HSE12s run on CsCu2Cl2I (P2_1/m, no. 11), (100) face, 14.1 Å film (remark: doubtful: it includes the strain energy of another functional's geometry) finished: surface formation energy = 0.10 J m-2
vdW-DF run on Sc2Fe2CSn2 (C2/m, no. 12), (010) face, 5.1 Å film (remark: doubtful: it includes the strain energy of another functional's geometry) finished: surface formation energy = 1.40 J m-2
DFT (PBEsol) run on Y3Sc7 (C2/m, no. 12), (010) face, 9.4 Å film finished: surface formation energy = 1.17 J m-2
r2SCAN meta-GGA run on IrCuO4 (I41md), (110) surface, 4.4 Å film finished: surface formation energy = 1.19 J m-2
WC run on LaBiO2Te (I4mm, no. 107), (100) face, 8.1 Å film (remark: doubtful: it includes the strain energy of another functional's geometry) finished: surface formation energy = 0.78 J m-2
rev-vdW-DF2 run on GeSiC (I4_1md, no. 109), (110) face, 5.9 Å film (remark: doubtful: it includes the strain energy of another functional's geometry) finished: surface formation energy = 1.83 J m-2
DFT (PBEsol) run on Fe3Ga2 (R-3m, no. 166), (10-11) face, 10.1 Å film finished: surface formation energy = 1.98 J m-2
HSE06 hybrid DFT run on Mg2La3In (P4/mmm, no. 123), (101) face, 14.8 Å film (remark: doubtful: it includes the strain energy of another functional's geometry) finished: surface formation energy = 0.89 J m-2
EAM (force field) run on PtAgCu2 (P4/mmm, no. 123), (110) face, 3.9 Å film finished: surface formation energy = 1.80 J m-2
r2SCAN meta-GGA run on Mg2SnSiAs4 (I-4, no. 82), (100) face, 12.0 Å film finished: surface formation energy = 0.86 J m-2
HSE06 hybrid DFT run on MoPtPdNi (P4mm, no. 99), (110) face, 3.8 Å film (remark: doubtful: it includes the strain energy of another functional's geometry) finished: surface formation energy = 2.22 J m-2
DFT (PBEsol) run on GaAl2Sb3 (Cc, no. 9), (010) face, 19.5 Å film finished: surface formation energy = 0.60 J m-2
r²SCAN+D4 run on Cd2OSe (Pnma, no. 62), (100) face, 12.0 Å film (remark: doubtful: it includes the strain energy of another functional's geometry) finished: surface formation energy = 0.60 J m-2
HSE06 hybrid DFT run on Cs2SnHg2Te4 (C2/m), (010) surface, 7.0 Å film finished: surface formation energy = 0.14 J m-2
SevenNet-l3i5 (machine-learned potential) run on baria (BaO) (P6_3/mmc, no. 194), (10-10) face, 11.7 Å film finished: surface formation energy = 0.42 J m-2
vdW-DF-C09 run on Ca2HfO4 (Pbam, no. 55), (100) face, 14.2 Å film finished: surface formation energy = 1.82 J m-2
DFT (PBEsol) run on LaBi2Sb2 (Cmcm, no. 63), (100) face, 6.7 Å film finished: surface formation energy = 0.57 J m-2
DFT (PBEsol) run on Fe4Ni (R-3m, no. 166), (10-11) face, 8.4 Å film finished: surface formation energy = 3.15 J m-2
r2SCAN meta-GGA run on LaScPt2Ge2 (P-3m1, no. 164), (10-10) face, 7.6 Å film (remark: doubtful: it includes the strain energy of another functional's geometry) finished: surface formation energy = 1.70 J m-2
PET-OMat-S (machine-learned potential) run on TbIr2Si2 (I4/mmm, no. 139), (100) face, 6.1 Å film finished: surface formation energy = 1.96 J m-2
DFT (PBEsol) run on ZrTiSi4 (Pmma, no. 51), (100) face, 5.4 Å film finished: surface formation energy = 1.89 J m-2
r2SCAN meta-GGA run on Hf2PtNiSi2 (R3m, no. 160), (11-20) face, 8.3 Å film finished: surface formation energy = 2.31 J m-2
DFT (PBEsol) run on SrCaSi4 (P-3m1), (11-20) surface, 5.9 Å film finished: surface formation energy = 0.84 J m-2
DFT (PBEsol) run on chromium diarsenide (CrAs2) (C2/m, no. 12), (100) face, 15.3 Å film finished: surface formation energy = 1.11 J m-2
HSE06 hybrid DFT run on CdInPS (R3m, no. 160), (11-20) face, 6.2 Å film finished: surface formation energy = 0.57 J m-2
r2SCAN meta-GGA run on Hf3Rh2PdGaAl2 (Amm2, no. 38), (010) face, 12.4 Å film finished: surface formation energy = 2.36 J m-2
HSE06 hybrid DFT run on Ti2N2S (Cmc2_1, no. 36), (010) face, 5.9 Å film finished: surface formation energy = 1.20 J m-2
SevenNet-l3i5 (machine-learned potential) run on MgPt2Ni (I4/mmm, no. 139), (100) face, 7.8 Å film finished: surface formation energy = 1.68 J m-2
HISS run on Pd8SbSe2 (C2/m), (100) surface, 20.9 Å film (remark: doubtful: it includes the strain energy of another functional's geometry) finished: surface formation energy = 0.49 J m-2
HSE06 hybrid DFT run on Ca2AgN (Cmcm), (110) surface, 10.4 Å film (remark: doubtful: it includes the strain energy of another functional's geometry) finished: surface formation energy = 1.12 J m-2
optPBE-vdW run on YNiSn (P-62m, no. 189), (10-10) face, 12.5 Å film (remark: doubtful: it includes the strain energy of another functional's geometry) finished: surface formation energy = 1.42 J m-2
r²SCAN+D3(BJ) run on Ta3VN4 (P-6m2, no. 187), (11-20) face, 5.8 Å film (remark: doubtful: it includes the strain energy of another functional's geometry) finished: surface formation energy = 3.58 J m-2